compound & symmetry & functional & result \\
\hline
AlSiGe$_2$C$_3$N & Pm & DFT-LDA & hole mass (harmonic mean over directions) 0.605 m_e \\
ZrMoV$_2$N$_4$ & P$\bar{6}$m2 & r²SCAN+rVV10 & density of states within about 0.2 eV of the Fermi level 0.590 states/eV per atom \\